Formula & Case & Functional & Remark & Result \\
\hline
near-interface Si dangling-bond defect (two Ge neighbors, one O neighbor) in HfO2/SiO2/strained Si0.75Ge0.25(001) (lattice-matched in plane to Si) & 0.4 Å into the Si0.75Ge0.25 from interface 4, the lower (001) face of Si0.75Ge0.25 against SiO2, total charge -1, reaction: Si-H + H in a bond of the channel → bare Si + H2 & r2SCAN & one path at one site in one model; the bonds that change differ from those named; an end point may not be fully relaxed; the same calculation in HSE06 missed its lab check & energy of the initial state relative to the neutral dangling bond alone, H2 in the gas and an electron at the conduction edge of Si0.75Ge0.25 -0.90 eV; energy of the transition state relative to the neutral dangling bond alone, H2 in the gas and an electron at the conduction edge of Si0.75Ge0.25 0.53 eV \\
solid Ti(dme)Cl4 & molecular crystal, space group I-42d, 4 formula units per primitive cell & rev-vdW-DF2 & - & ρ 1.780 g cm⁻³; lattice constant a 9.448 Å; lattice constant c 23.394 Å \\
(0001) face of ruthenium with 25% of its hcp hollows filled by oxygen in a 2×2 superstructure & O atom (bonded to C, and to Ru of the surface; accepting an H bond from O) of intact adsorbed acetylacetone (enol), adsorbed at a surface density of 0.99 × 10¹⁴ per cm² & PBEsol ΔSCF on r2SCAN+rVV10 geometries & its lab check passed, but had no case like this & binding energy Eb of the oxygen 1s level with respect to the Fermi energy after calibration to one experimental line 531.58 eV \\
an O vacancy in amorphous In-Ga oxide (In:Ga = 3:1) & Fermi level at the conduction band minimum, against ½O2 & HSE06 & a learned potential made the glass; not checked against measurements; some of its traps are shallow in r2SCAN, and may ionise in a larger cell & σ of the defect formation energy E^f over all sampled sites for q = 0 0.41 eV \\
gas-phase dissociative ionization e⁻ + CF3CF=CHF → CHF=CF + CF3⁺ + 2 e⁻ & parent molecule: (Z)-1,2,3,3,3-pentafluoropropene & ωB97M-V//ωB97X-D3(BJ) & - & reaction threshold energy from thermochemistry at 0 K 13.69 eV \\
gas-phase reaction Si(tBu)4 → SiH(tBu)3 + Me2C=CH2 & - & ωB97M(2)//PBE0-D3(BJ) & not checked against measurements & ΔrH(298 K) 54.1 kJ/mol \\
wurtzite InN & substitutional F on the N site, charge state +2, free-carrier scattering neglected, directionally averaged & r2SCAN + T-matrix and Boltzmann transport & this method missed its lab check on dopants that give free carriers; the defect's scattering is probably a little low & κL at room temperature with 1 × 10¹⁷ defects/cm³ 118 W/(m·K); lattice component of the thermal conductivity at room temperature with 1 × 10¹⁸ defects per cm³ 115 W/(m·K); κL at room temperature with 1 × 10¹⁹ defects/cm³ 99.1 W/(m·K); lattice thermal conductivity (LTC) with 1 × 10^20 defects/cm^3 at room temperature 54.8 W/(m·K); phonon heat conductivity for 1 × 10²¹ defects per cubic centimeter at room temperature 21.9 W/(m·K) \\
diamond cubic Si & substitutional As atom complexed with a substitutional B atom, lowest-energy configuration for each charge state & HSE06 & - & change in defect formation energy at -1.5% volumetric strain under hydrostatic deformation, charge state 0 -146 meV; change in defect formation energy at +1.5% volumetric strain under hydrostatic deformation, charge state 0 140 meV; change in defect formation energy at -2% biaxial strain in the (001) plane, most favorable orientation, charge state 0 -248 meV; change in defect formation energy at +2% biaxial strain in the (001) plane, most favorable orientation, charge state 0 231 meV; formation energy at -1% strain under [110] uniaxial stress relative to the unstrained crystal, charge state 0, energetically most favourable orientation -59 meV; formation energy at +1% strain under [110] uniaxial stress relative to the unstrained crystal, charge state 0, energetically most favourable orientation 53 meV \\
bare Mo(110) & MoO2Cl2 adsorbed on a full inhibitor layer of trimethoxy(phenyl)silane (bound by SiPh(OMe)3 → SiC9H13O3* + ½ H2; 1.3 per nm²), less one molecule per cell,, 1.54 nm² cell & rev-vdW-DF2//r2SCAN+rVV10 & not checked against measurements & E_ads of the molecule (negative = bound) -4.94 eV \\
the aqueous cleavage of the Ge-Si bond of Ge(SiH3)F2-SiH3 (a cluster model of SiGe) by F⁻ & 3 further explicit waters, etchant at 1 mol/L, associative path & r2SCAN-D4/SMD//B3LYP-D4 & this method missed its lab check; B3LYP-D4 and ωB97M-V disagree, so the saddle may be misplaced; ωB97M-V's barriers for Ge and SiGe are far above those from measured etch rates & effective activation Gibbs energy at 25 °C (maximum rise above the lowest preceding minimum, reactants included) 124.8 kJ/mol; base-10 logarithm of the per-bond Eyring rate in s⁻¹ at 25 °C and an etchant concentration of 1 mol L⁻¹ -9.1 \\
gaseous ReO2Me⁺ & doublet, cation of: methyldioxorhenium & ωB97X-D3(BJ) & - & zero-point energy EZP 1.141 eV; lowest harmonic vibrational frequency 71 1/cm; highest harmonic vibrational frequency 3163 1/cm \\
free pair of neutral silicon and palladium atoms & lowest-lying state found, unrestricted orbitals & scalar-relativistic r2SCAN & - & S² expectation value at an internuclear distance of 1.1 Å 2.01; S² expectation value at an internuclear distance of 1.2 Å 2.01; S² expectation value at an internuclear distance of 1.3 Å 2.01; S² expectation value at an internuclear distance of 1.4 Å 0.00; S² expectation value at an internuclear distance of 1.5 Å 0.00; S² expectation value at an internuclear distance of 1.6 Å 0.00 \\
CH2C(CH)CH2 adsorbed on Al-terminated RuAl(100) & - & RPBE//rev-vdW-DF2 & the same calculation in rev-vdW-DF2 missed its lab check & formation energy ΔEf with respect to gaseous CH4 and H2 4.64 eV \\
Zn at the coincidence interface between Ru(0001) and β-Si3N4(0001) & on the most strongly compressed Ru site, 1.58 nm²/solute, 25:3 matched surface cells, rotated 30°, Si3N4 strained by 2.6%/2.6% & r2SCAN & not checked against measurements; an idealized interface, with no sites tried inside the Si3N4 & E_seg relative to a substitutional site in bulk Ru (negative if bound) -0.17 eV \\
amorphous InGaZnO4 of low density (5.24 g/cm³) & Zn atom (bonded to 4 O; 2.70 Å from the defect) (the higher in coupling of 2 such) at interstitial H (charge +1; as a hydroxyl; nearest metals Zn at 2.7 Å, Zn at 2.7 Å, Zn at 2.7 Å, Zn at 3.5 Å and In at 3.8 Å) & LAK on r2SCAN geometries & such values missed their lab check; a learned potential made the glass & ⁶⁷Zn C_Q 38.8 MHz \\
gas-phase dissociative ionization e⁻ + BMe(NH2) → BMe + NH2⁺ + 2 e⁻ & - & PBE0-D3(BJ)//ωB97X-D3(BJ) & not checked against measurements & reaction threshold energy from thermochemistry at 0 K 15.91 eV \\